Computed values

TaGe (P63/mmc) by RPA@r²SCAN → ΔE_f -0.15 eV per atom
tetragonal Mn₈Sn (I4/mmm) by PBEsol → second-order elastic constant C33 347.6 GPa, second-order elastic constant C44 167.7 GPa, Poisson's ratio (Voigt–Reuss–Hill average) 0.302, polycrystalline longitudinal elastic wave velocity v_l 6.665 km s⁻¹, transverse elastic wave velocity in the polycrystal 3.547 km s⁻¹, θ_D from elastic constants 523.8 K
trigonal VZrPt₂S₈ (P3m1), at p = 1 GPa by LDA → average DOS within approximately ±0.4 eV of the Fermi level 0.313 states/eV per atom, spin polarization near the Fermi level 55.34 %, largest atomic spin magnetic moment 1.250 μB
tetragonal Np₂Pd₂In (P4/mbm) by PBEsol (remark: not the ground state) → a 7.502 angstrom, unit-cell parameter c 3.776 angstrom, crystal density 12.53 g/cm³, average nearest-neighbour interatomic distance 2.835 angstrom
orthorhombic AgAsF₄ (Pmn2₁) by r2SCAN → calculated lowest direct band-gap energy E_dir 2.652 eV
monoclinic TiSn₃S₆Se₂ (C2), (100)-plane biaxial strain: +1.6% by PET-OMat-S (machine-learned potential) → total energy per atom referenced to zero strain 2.128 meV atom⁻¹, mean biaxial stress (tension positive) 0.828 GPa
cubic double perovskite Ba₂YNbO₆, [111] axis strained uniaxially by +1% by PBEsol (remark: doubtful) → directionally averaged hole effective mass (harmonic mean) 1.400 m_e
trigonal SrRu₂S₆ (P3̄1m) by PBEsol → second-order elastic constant C44 64.56 GPa, Poisson's ratio (Voigt–Reuss–Hill average) 0.282, polycrystalline longitudinal elastic wave velocity v_l 5.913 km s⁻¹, transverse elastic wave velocity in the polycrystal 3.259 km s⁻¹, θ_D from elastic constants 408.9 K
tetragonal Mn₅SeTe₄ (I4̄m2) by PBEsol (remark: not the ground state; without LO-TO splitting) → highest phonon wavenumber at q = 0 (without LO–TO splitting) 213 cm⁻¹
monoclinic In₅GaP₄Sb₂ (Cm), (001)-plane biaxial strain: +1.6% by MS1 (remark: doubtful: the gap is so narrow that the bands may be crossed or inverted) → calculated lowest direct band-gap energy E_dir 0.021 eV
Fe4PtNi (Cmmm) by WC → net spin moment 1.82 μB/atom
rhombohedral Sc₂Al₃BN₆ (R3), (0001)-plane biaxial strain: +2% by r2SCAN → directionally averaged hole effective mass (harmonic mean) 1.454 m_e, total energy per atom referenced to zero strain 7.635 meV atom⁻¹, mean biaxial stress (tension positive) 5.846 GPa